First-principles data

Fe4GeAs3Te4 (100) (P1, #1), slab: large / RPBE / ΔE_COOH* (RPBE): 0.18 eV / ΔE_HCOO* (RPBE): -0.23 eV / E_ads(COOH) − E_ads(HCOO) (RPBE): 0.41 eV